Simulation summary

Mn₂Sc₂CSi₂ (space group I4/mmm, tetragonal) by r2SCAN+rVV10 (remark: doubtful: it includes the strain energy of another functional's geometry) -> formation enthalpy -0.6 eV/atom
TaZrC₂ (space group C2/m, monoclinic) by DFT (PBEsol) -> formation enthalpy -0.8 eV/atom
Ag₃Au₂Pd₂ (space group C2/m, monoclinic) by HSE06 hybrid DFT (remark: doubtful: it includes the strain energy of another functional's geometry) -> formation enthalpy -0.1 eV/atom
Ga₂Mg₂Ca₂Sr (space group R-3m, rhombohedral) by HSE06 hybrid DFT (remark: doubtful: it includes the strain energy of another functional's geometry) -> formation enthalpy -0.3 eV/atom
PtSTe (space group Cm) by DFT-LDA (remark: doubtful: it includes the strain energy of another functional's geometry) -> formation enthalpy -0.4 eV/atom
Sn₂ZnBa (space group Cmcm, orthorhombic) by HSE06 hybrid DFT (remark: doubtful: it includes the strain energy of another functional's geometry) -> formation enthalpy -0.5 eV/atom
PtMo₅Nb₆ (space group Immm, orthorhombic) by r2SCAN+D3(BJ) -> formation enthalpy -0.2 eV/atom
RhPt2Cu8 (space group C2/m) by r2SCAN meta-GGA -> formation enthalpy -0.1 eV/atom
RhIrBaP₂ (space group I-4m2, tetragonal) by BLYP (remark: doubtful: it includes the strain energy of another functional's geometry) -> formation enthalpy -0.8 eV/atom
Pd₃S₂ (space group R32, rhombohedral) by optB88-vdW (remark: doubtful: it includes the strain energy of another functional's geometry) -> formation enthalpy -0.3 eV/atom
Zr₂Te₃Se (space group Cm, monoclinic) by MACE-MPA-0 (machine-learned potential) -> formation enthalpy -0.9 eV/atom
HfNi2Ga (space group Fm-3m) by AM05 (remark: doubtful: it includes the strain energy of another functional's geometry) -> formation enthalpy -0.6 eV/atom
In₄AgCuAs₂Te₄ (space group C222, orthorhombic) by PBEsol+D3 (remark: doubtful: it includes the strain energy of another functional's geometry) -> formation enthalpy -0.2 eV/atom
Al4PAs3 (space group P3m1) by DFT (PBEsol) -> formation enthalpy -0.5 eV/atom
Mg₂SrBa₃S₄Br₄ (space group Amm2, orthorhombic) by r2SCAN meta-GGA -> formation enthalpy -2.3 eV/atom
Ga₄CaO₇ (space group C2/c, monoclinic) by DFT-LDA (remark: doubtful: it includes the strain energy of another functional's geometry) -> formation enthalpy -2.4 eV/atom
Ca₄PBr₅ (space group C2/m, monoclinic) by HSE06 hybrid DFT -> formation enthalpy -2.1 eV/atom
ScNiSi3 (space group Cmmm) by DFT (PBEsol) -> formation enthalpy -0.7 eV/atom
Pd₈TeS (space group P-4, tetragonal) by DFT (PBEsol) -> formation enthalpy -0.2 eV/atom
SnTe₂ (space group Pa-3, cubic) by DFT (PBEsol) -> formation enthalpy -0.1 eV/atom
Ru₂YBP (space group Cmcm, orthorhombic) by DFT-LDA (remark: doubtful: it includes the strain energy of another functional's geometry) -> formation enthalpy -0.7 eV/atom
SnTiCd₂Cu₄Se₄Te₄ (space group Amm2, orthorhombic) by r2SCAN meta-GGA -> formation enthalpy -0.4 eV/atom
Ni2AuCu (space group P4mm) by HSE06 hybrid DFT (remark: doubtful: it includes the strain energy of another functional's geometry) -> formation enthalpy 0.1 eV/atom
Co₂CaSi₂N (space group I4/mmm, tetragonal) by r2SCAN+rVV10 -> formation enthalpy -0.8 eV/atom